crystal, space group, case, observed, theory, remark, result
211 MAX phase Hf2AlC, -, -, -, DFT-PBEsol, -, compression modulus 144 GPa
LaIr3Zn2, P6/mmm, -, -, DFT-PBEsol, -, density of electronic states g(E) within roughly 0.4 eV on either side of the Fermi level 0.848 states/eV per atom
TaC, I4/mmm, "neutral C vacancy, under -1.6% of biaxial strain in the (001) plane, 32-atom cell", -, DFT-PBEsol, -, density of electronic states g(E) within roughly 0.4 eV on either side of the Fermi level 0.312 states/eV per atom
Ni3In, P6_3/mmc, "Ca_In center, 1 in 6", -, DFT-PBEsol, -, density of electronic states g(E) within roughly 0.4 eV on either side of the Fermi level 1.163 states/eV per atom; net magnetic moment of the simulation cell (spin only) 3.457 μB; largest single-site spin moment (m_max) 0.216 μB
BaTl2Cr2O8, R-3m, "V_O^× center (2-fold site), 26-atom cell", -, DFT-PBEsol, -, net magnetic moment of the simulation cell (spin only) 2 μB; largest single-site spin moment (m_max) 1.264 μB
Zn2TiO4, P4_322, "Cd_Zn center (4-fold site), 1 in 8", "undoped Zn2TiO4 (cubic inverse spinel, Fd-3m): optical gap 3.44 eV (direct Tauc plot, phase assigned within multiphase powder, diffuse reflectance Tauc plot)", CAM-B3LYP, -, computed largest eigenvalue gap in the neighborhood of the Fermi level 7.343 eV; computed ε(lowest unoccupied) − ε(highest occupied) 7.343 eV
MnAl, P4/mmm, "Hf_Mn center, 1 in 16", -, DFT-r2SCAN, doubtful: it includes the strain energy of another functional's geometry, energy of substitution 0.59 eV
PbZrF6, Cmme, -, -, r2SCAN+rVV10, -, computed lowest direct bandgap 5.666 eV
HfZrBiSb, P-3m1, "Sn substituting for Sb (next to 6 Zr), 1 in 8", -, r2SCAN+SOC, doubtful: it includes the strain energy of another functional's geometry, energy of substitution 0.58 eV
GdLuO3, Pnma, "(001) surface, 8.4 Å film", -, HISS, -, valence band maximum below the vacuum level 6.92 eV
Ti5MoCu2, I4/mmm, "(100) slab, 4.4 Å film", -, DFT-HSE06, -, E_vac − EF 4.01 eV
Mg6CoSn2, P-62m, "Sn_Mg^× center (8-fold site), 27-atom cell", -, DFT-r2SCAN, -, density of electronic states g(E) within roughly 0.4 eV on either side of the Fermi level 0.408 states/eV per atom; spin polarisation near the Fermi level -13.15 %; net magnetic moment of the simulation cell (spin only) 1.02 μB; largest single-site spin moment (m_max) 0.809 μB
BeAg2SnS4, I-42m, -, -, DFT-PBEsol, -, C33 104.9 GPa; C44 28.79 GPa; Poisson's ratio (Hill) 0.356; vL (polycrystal) 4.579 km s⁻¹; transverse acoustic velocity vT in polycrystalline form 2.166 km s⁻¹; Debye temperature from elastic wave velocities 265.1 K
YbZn2As2, P-3m1, "(11-20) surface, 6.2 Å film", -, r2SCAN+SOC, -, density of electronic states g(E) within roughly 0.2 eV on either side of the Fermi level 2.638 states/eV per atom
MgPb6S7, C2/m, -, -, DFT-HSE06, -, computed lowest direct bandgap 1.357 eV
CaMgPd, -, "thin film exposing the (100) face, about 14 Å thick, with Sn for the outermost Mg", -, DFT-HSE06, -, computed E_gap 0.00 eV
AgIn4, I4/m, -, -, r2SCAN+SOC, -, volume 23.9 Å³ per atom
Cs2Li3I5, C2/m, "(010) slab, 9.3 Å film", -, DFT-HSE06, -, mean distance to the closest neighbouring atom 2.947 Å; slab thickness d between the centres of the outermost atoms 8.421 Å; shortest interatomic distance 2.631 Å
MgGa5, C2/m, "neutral Mg-on-Ga antisite (site 1 of 3), 36-atom cell, Mg-rich", -, DFT-PBEsol, -, formation energy E_f -0.28 eV
Heusler FeCo2Ga, -, "Ag_Ga center, 1 in 8", -, PBEsol+DMFT, -, max. long-lived d moment (PM state) 2.617 μB; highest instantaneous on-site magnetic moment of the d electrons 2.813 μB
diamond-cubic Ge, Fd-3m, "Pd substituting for Ge, 1 in 54", -, DFT-PBEsol, -, density of electronic states g(E) within roughly 0.4 eV on either side of the Fermi level 0.117 states/eV per atom
Y6PdBi2, P31m, "Bi_i^× center, 27-atom cell", -, DFT-PBEsol, doubtful: a label or description may not fit the structure that was computed, density of electronic states g(E) within roughly 0.4 eV on either side of the Fermi level 1.090 states/eV per atom
HfZrTi2N4, R-3m, "V_N^× center (next to 3 Ti and 3 Zr), 32-atom cell", -, HSEsol, -, density of electronic states g(E) within roughly 0.4 eV on either side of the Fermi level 0.322 states/eV per atom
RbScTe2, P6_3/mmc, -, -, DFT-HSE06, -, lattice constant a 4.319 Å; length of lattice vector c 16.91 Å; mass density 4.687 g/cm³; mean distance to the closest neighbouring atom 3.128 Å; shortest interatomic distance 2.962 Å